Computed values

## Ge–Ge bond scission by HF2⁻ in water for the germanium model cluster Ge(GeH3)(OH)2–GeH3, 4 additional explicit H₂O, etchant at 1 mol L⁻¹, associative reaction path
ωB97M-V/C-PCM//B3LYP-D4 results
remark: this method missed its lab check; ωB97M-V's barriers for Ge and SiGe are far above those from measured etch rates
ΔG‡ at 25 °C (maximum rise in G from the reactants or any prior minimum): 111.9 kJ mol⁻¹
log10 of the Eyring rate constant per bond (s⁻¹) at 25 °C and 1 M etchant: -6.8

## oxidation of the Si-Si bond in the silicon cluster model Si(SiH3)(OH)2-SiH3 by H2O2 in aqueous solution, etchant 1 mol/L, concerted oxidation, no added explicit water molecules
DLPNO-CCSD(T)/CBS//B3LYP-D4 plus ωB97M-V/SMD solvation results
remark: this method missed its lab check
ΔG‡ at 25 °C (maximum rise in G from the reactants or any prior minimum): 114.0 kJ mol⁻¹
log10 of the Eyring rate constant per bond (s⁻¹) at 25 °C and 1 M etchant: -7.2

## the aqueous cleavage of the Si-H bond of SiH(NH2)2-H (a cluster model of hydrogen-rich nitride or polysilazane) by F⁻, 3 further explicit waters, etchant at 1 mol/L, an alternative to the lowest path found, associative path
PBE0-D3(BJ)/SMD//B3LYP-D4 results
remark: this method missed its lab check
ΔG‡ at 25 °C (maximum rise in G from the reactants or any prior minimum): 91.2 kJ mol⁻¹

## H3PO4-induced splitting of WO2(OH)-OWO2OH (WO3 model cluster) at its W–O bond under aqueous conditions, no explicit water beyond the model, etchant concentration 1 mol·L⁻¹, initial binding of the new group at the metal
LC-ωPBE-D3(BJ)/SMD//B3LYP-D4 results
remark: this method missed its lab check; rough, as its top isn't a saddle; the metal has fewer neighbors than in many solids, so may react far more easily than its film; the metal may hold too few waters; ωB97M-V's barriers on metals are below measured ones; forms with a further bridge, which can be much lower, were left out
ΔG‡ at 25 °C (maximum rise in G from the reactants or any prior minimum): 31.2 kJ mol⁻¹
log10 of the Eyring rate constant per bond (s⁻¹) at 25 °C and 1 M etchant: 7.3

## the aqueous cleavage of the Ge-O bond of Ge(OH)3-OSiH3 (a cluster model of SiGe's oxide) by F⁻, 6 further explicit waters, etchant at 1 mol/L, associative path
ωB97M-V/C-PCM//B3LYP-D4 results
remark: this method missed its lab check
ΔG‡ at 25 °C (maximum rise in G from the reactants or any prior minimum): 56.0 kJ mol⁻¹
log10 of the Eyring rate constant per bond (s⁻¹) at 25 °C and 1 M etchant: 3.0

## aqueous cleavage of the Si-O bond of Si(OH)2-O in the ring Si(OH)2O(SiH2O)4 (a cluster model of SiO2) by HF2⁻, 3 additional explicit H₂O, etchant at 1 mol L⁻¹, associative reaction path
LC-ωPBE-D3(BJ)/SMD//B3LYP-D4 results
remark: this method missed its lab check; rough, as its top isn't a saddle
ΔG‡ at 25 °C (maximum rise in G from the reactants or any prior minimum): 45.7 kJ mol⁻¹
log10 of the Eyring rate constant per bond (s⁻¹) at 25 °C and 1 M etchant: 4.8

## aqueous oxidation of the Si-As bond of SiH2(OH)-AsH2 (a cluster model of arsenic-doped silicon) by ClO⁻, single-step oxidation in 1 M etchant, 3 extra water molecules treated explicitly
ωB97M-V/SMD//B3LYP-D4 results
remark: this method missed its lab check; only the oxidant's O transfer was searched, and its Cl transfer may be much faster
ΔG‡ at 25 °C (maximum rise in G from the reactants or any prior minimum): 35.5 kJ mol⁻¹
log10 of the Eyring rate constant per bond (s⁻¹) at 25 °C and 1 M etchant: 6.6
per-bond log_10(k_TST/L mol⁻¹ s⁻¹) at 25 °C in the dilute limit: 6.6

## the aqueous cleavage of the Ge-O bond of Ge(OH)3-OGe(OH)3 (a cluster model of GeO2) by F⁻, 6 further explicit waters, etchant at 1 mol/L, associative path
ωB97M-V/C-PCM//B3LYP-D4 results
remark: this method missed its lab check
ΔG‡ at 25 °C (maximum rise in G from the reactants or any prior minimum): 55.7 kJ mol⁻¹
log10 of the Eyring rate constant per bond (s⁻¹) at 25 °C and 1 M etchant: 3.0

## aqueous cleavage of the Ge-O bond of Ge(GeH3)(OH)2-OGeH3 (a cluster model of germanium's native oxide) by H2O2 (keeping its O-O bond), with 3 extra explicit water molecules and 1 M etchant, via an associative route other than the lowest route identified
LC-ωPBE-D3(BJ)/SMD//B3LYP-D4 results
remark: this method missed its lab check
ΔG‡ at 25 °C (maximum rise in G from the reactants or any prior minimum): 88.8 kJ mol⁻¹

## the aqueous cleavage of the Si-C bond of Si(OH)3-CH2SiH3 (a cluster model of SiC or SiCO) by water, 6 further explicit waters, in pure water, associative path
ωB97M-V/C-PCM//B3LYP-D4 results
remark: this method missed its lab check
ΔG‡ at 25 °C (maximum rise in G from the reactants or any prior minimum): 185.3 kJ mol⁻¹
log10 of the pseudo-first-order Eyring rate constant per bond in s⁻¹ at 25 °C in pure water: -19.7

## the aqueous cleavage of the Si-H bond of SiH3-H by OH⁻ with N(CH3)4⁺, 3 further explicit waters, etchant at 1 mol/L, its parts already together, associative path
LC-ωPBE-D3(BJ)/SMD//B3LYP-D4 results
remark: this method missed its lab check; rough, as its top isn't a saddle
ΔG‡ at 25 °C (maximum rise in G from the reactants or any prior minimum): 49.5 kJ mol⁻¹
decadic logarithm of the Eyring–Polanyi rate per bond in s⁻¹ at 25 °C with the pre-formed etchant complex at 1 mol dm⁻³: 4.1

## silicon–oxygen bond rupture by F⁻ together with NH4⁺ in water for the Si(CH3)2(OH)–OSi(OH)3 cluster representing a low-k organosilicate, 3 more waters included explicitly, 1 mol dm⁻³ etchant with its components already associated, proceeds associatively
LC-ωPBE-D3(BJ)/SMD//B3LYP-D4 results
remark: this method missed its lab check
ΔG‡ at 25 °C (maximum rise in G from the reactants or any prior minimum): 76.7 kJ mol⁻¹
decadic logarithm of the Eyring–Polanyi rate per bond in s⁻¹ at 25 °C with the pre-formed etchant complex at 1 mol dm⁻³: -0.6

## acid-assisted hydrolytic rupture of the Si–Br bond in Si(SiH3)3–Br (a cluster mimicking halogen-etched silicon) by the H3O⁺ ion in aqueous media, 6 additional explicit H₂O, etchant at 1 mol L⁻¹, associative reaction path
PBE0-D3(BJ)/SMD//B3LYP-D4 results
remark: this method missed its lab check; probably too high, as the hydronium must stay beside the bond
ΔG‡ at 25 °C (maximum rise in G from the reactants or any prior minimum): 39.9 kJ mol⁻¹
log10 of the Eyring rate constant per bond (s⁻¹) at 25 °C and 1 M etchant: 5.8

## Si–O bond cleavage in Si(OH)3-OGe(OH)3 (a cluster model of SiGe oxide) by aqueous H2PO4⁻, 3 additional explicit H₂O, etchant at 1 mol L⁻¹, associative reaction path
ωB97M-V/C-PCM//B3LYP-D4 results
remark: this method missed its lab check
ΔG‡ at 25 °C (maximum rise in G from the reactants or any prior minimum): 64.3 kJ mol⁻¹
log10 of the Eyring rate constant per bond (s⁻¹) at 25 °C and 1 M etchant: 1.5

## NH3-facilitated reaction of water with GeH3-H that breaks the Ge–H bond in aqueous solution, 3 additional explicit water molecules, 1 M etchant, direct pathway without adduct formation
PBE0-D3(BJ)/SMD//B3LYP-D4 results
remark: this method missed its lab check; ωB97M-V's barriers for Ge and SiGe are far above those from measured etch rates
ΔG‡ at 25 °C (maximum rise in G from the reactants or any prior minimum): 137.3 kJ mol⁻¹
log10 of the Eyring rate constant per bond (s⁻¹) at 25 °C and 1 M etchant: -11.3

## the aqueous oxidation of the Si-Si bond of SiF3-SiH2OH (a cluster model of silicon) by HO2⁻, 3 further explicit waters, etchant at 1 mol/L, multistep oxidation
LC-ωPBE-D3(BJ)/SMD//B3LYP-D4 results
remark: this method missed its lab check
Gibbs energy of activation at 25 °C taken as the largest increase from the reactants or any preceding minimum on or off the reaction path: 63.9 kJ mol⁻¹
log10 of the Eyring rate constant per bond (s⁻¹) at 25 °C and 1 M etchant: 1.6

## aqueous-phase oxidation of the Si-Si bond of SiH3-SiH3 (Si cluster model) by H2O2, 6 further explicit waters, etchant at 1 mol/L, a second alternative to the lowest path found, multistep oxidation
LC-ωPBE-D3(BJ)/SMD//B3LYP-D4 results
remark: this method missed its lab check
ΔG‡ at 25 °C (maximum rise in G from the reactants or any prior minimum): 155.5 kJ mol⁻¹

## NH2O⁻-mediated Ge–Si bond scission in the SiGe model cluster Ge(SiH3)2(OH)-SiH3 in water, 3 additional explicit H₂O, etchant at 1 mol L⁻¹, associative reaction path
r2SCAN-D4/SMD//B3LYP-D4 results
remark: this method missed its lab check; ωB97M-V's barriers for Ge and SiGe are far above those from measured etch rates
ΔG‡ at 25 °C (maximum rise in G from the reactants or any prior minimum): 96.1 kJ mol⁻¹
log10 of the Eyring rate constant per bond (s⁻¹) at 25 °C and 1 M etchant: -4.0

## wet-etch step in which aqueous H2O2 breaks the Ge-O bond of the SiGe cluster model GeH(SiH3)2-OH while keeping its own O-O bond, 3 additional explicit water molecules, 1 M etchant, direct pathway without adduct formation
ωB97M-V/C-PCM//B3LYP-D4 results
remark: this method missed its lab check
ΔG‡ at 25 °C (maximum rise in G from the reactants or any prior minimum): 93.6 kJ mol⁻¹
log10 of the Eyring rate constant per bond (s⁻¹) at 25 °C and 1 M etchant: -3.6

## Si nitride Si-N bond cleavage by OH⁻ (SiF3-NHSiH3 cluster, aqueous phase), with 6 extra explicit water molecules and 1 M etchant, via an associative route other than the lowest route identified
PBE0-D3(BJ)/SMD//B3LYP-D4 results
remark: this method missed its lab check; ωB97M-V's Si-N barriers are far below those from measured etch rates
ΔG‡ at 25 °C (maximum rise in G from the reactants or any prior minimum): 52.0 kJ mol⁻¹

## splitting of the Ge-Ge bond by aqueous F⁻ in the Ge(GeH3)(OH)F-GeH3 cluster representing germanium, with 3 extra explicit water molecules and 1 M etchant, via an associative route other than the lowest route identified
PBE0-D3(BJ)/SMD//B3LYP-D4 results
remark: this method missed its lab check; rough, as a constrained structure stands in for a saddle; ωB97M-V's barriers for Ge and SiGe are far above those from measured etch rates
ΔG‡ at 25 °C (maximum rise in G from the reactants or any prior minimum): 119.9 kJ mol⁻¹

## cleavage of the In-O bond of an In(OH)2(H2O)-OZn(OH)(H2O)2 model cluster (oxide of In, Ga, Zn or Sn, e.g. IGZO, ITO) by the anion HF2⁻ in water, alternative path (not the lowest found) with the incoming ligand adding to the metal first, 3 extra explicit waters, 1 M etchant
ωB97M-V/SMD//B3LYP-D4 results
remark: this method missed its lab check; the metal has fewer neighbors than in many solids, so may react far more easily than its film; the metal may hold too few waters; ωB97M-V's barriers on metals are below measured ones; forms with a further bridge, which can be much lower, were left out
ΔG‡ at 25 °C (maximum rise in G from the reactants or any prior minimum): 35.1 kJ mol⁻¹

## aqueous cleavage of the Si-Si bond of Si(OH)-Si at a corner of a ten-atom cage cut from silicon and capped with H, as on a (111) face (a cluster model of silicon) by HF with H3O⁺, 3 more waters included explicitly, 1 mol dm⁻³ etchant with its components already associated, proceeds associatively
r2SCAN-D4/SMD//B3LYP-D4 results
remark: this method missed its lab check; a lower path may exist
ΔG‡ at 25 °C (maximum rise in G from the reactants or any prior minimum): 108.5 kJ mol⁻¹
decadic logarithm of the Eyring–Polanyi rate per bond in s⁻¹ at 25 °C with the pre-formed etchant complex at 1 mol dm⁻³: -6.2

## the aqueous cleavage of the Ti-O bond of Ti(OH)3-OTi(OH)3 (a cluster model of TiO2) by F⁻, 2 further explicit waters, etchant at 1 mol/L, a path on which the metal first binds the new group
r2SCAN-D4/SMD//B3LYP-D4 results
remark: this method missed its lab check; the metal has fewer neighbors than in many solids, so may react far more easily than its film; the metal may hold too few waters; ωB97M-V's barriers on metals are below measured ones; forms with a further bridge, which can be much lower, were left out
ΔG‡ at 25 °C (maximum rise in G from the reactants or any prior minimum): 37.1 kJ mol⁻¹
log10 of the Eyring rate constant per bond (s⁻¹) at 25 °C and 1 M etchant: 6.3